Simulation summary

A neutral As_{i} center in ordered GaP0.25As0.75 [Pm] (32-atom supercell) was studied in DFT (LDA), where its calculated gap between filled and empty levels equals 0.000 eV.